{"formula": "orthorhombic Pb₄Se₅Sr", "sg": "No. 71", "xc": "r²SCAN", "ΔHf [eV/atom]": -1.02}
{"formula": "monoclinic NbPt₆Ta₂W₃", "sg": "No. 12", "xc": "r²SCAN", "ΔHf [eV/atom]": -0.44}
{"formula": "tetragonal C₄MoNb₂Ti", "sg": "No. 119", "xc": "SOGGA", "remark": "doubtful: it includes the strain energy of another functional's geometry", "ΔHf [eV/atom]": -0.56}
{"formula": "orthorhombic AlGa₂Pt₃Zr₃", "sg": "No. 38", "xc": "GGA-PBEsol", "ΔHf [eV/atom]": -1.03}
{"formula": "cubic Au₂MgMn", "sg": "No. 225", "xc": "HSE", "remark": "doubtful: it includes the strain energy of another functional's geometry", "ΔHf [eV/atom]": -0.48}
{"formula": "tetragonal Pt₂ScSrZn", "sg": "No. 119", "xc": "GGA-PBEsol", "ΔHf [eV/atom]": -0.84}
{"formula": "cubic S₂Ti", "sg": "No. 227", "xc": "LDA", "ΔHf [eV/atom]": -1.66, "experiment": "S2Ti (P-3m1): formation enthalpy -400.8 kJ/mol (298.15 K)"}
{"formula": "tetragonal BaPt₂Y", "sg": "No. 123", "xc": "MS-PBEl", "remark": "doubtful: it includes the strain energy of another functional's geometry", "ΔHf [eV/atom]": -0.90}
{"formula": "orthorhombic C₃TaTi₃", "sg": "No. 63", "xc": "r²SCAN+SOC", "remark": "doubtful: it includes the strain energy of another functional's geometry", "ΔHf [eV/atom]": -0.91}
{"formula": "majindeite (Mg₂Mo₃O₈)", "xc": "optB88-vdW", "remark": "doubtful: it includes the strain energy of another functional's geometry", "ΔHf [eV/atom]": -2.50}
{"formula": "Pb2Si3Ge5", "sg": "Imm2", "xc": "GGA-PBEsol", "ΔHf [eV/atom]": 0.17}
{"formula": "tetragonal Bi₂GeTe₄", "sg": "No. 119", "xc": "SCAN", "remark": "doubtful: it includes the strain energy of another functional's geometry", "ΔHf [eV/atom]": 0.00, "experiment": "Bi2GeTe4 (R-3m): formation enthalpy -149.8 kJ/mol (298 K, EMF)"}
{"formula": "tetragonal Al₈CoNi₃Ru₄", "sg": "No. 139", "xc": "GGA-PBEsol", "ΔHf [eV/atom]": -0.71}
{"formula": "rhombohedral C₄Nb₃W", "sg": "No. 166", "xc": "GGA-PBEsol", "ΔHf [eV/atom]": -0.44}
{"formula": "monoclinic AsSbTe₃", "sg": "No. 12", "case": "2D sheet, 1 layer", "xc": "r²SCAN+D3(BJ)", "ΔHf [eV/atom]": 0.06}
{"formula": "rhombohedral Ga₄LaNiRh₂", "sg": "No. 166", "xc": "r²SCAN", "ΔHf [eV/atom]": -0.67}